DFT results

We ran PBEsol on a neutral O vacancy (site 4 of 4) in SrSc2ZrO6 (space group Pmc21) (40-atom cell, from the pure elements) and found that its E_f is 6.0 eV.
We ran SevenNet-l3i5 (machine-learned potential) on a neutral Zn vacancy (site 1 of 2) in MgCdZn2O4 (space group P3m1) (32-atom cell, from the pure elements) and found that its E_f is 5.4 eV.
When a neutral C vacancy in wurtzite GeC (space group P63mc) (48-atom cell, Ge-rich) is calculated with r²SCAN+D3(BJ)-ATM (remark: doubtful: it includes the strain energy of another functional's geometry), the E_f is 4.0 eV.
We ran SevenNet-0 (machine-learned potential) on a neutral Zn-on-Mg antisite in MgZnO2 (space group P-6m2) (32-atom cell, from the pure elements) and found that its E_f is 2.7 eV.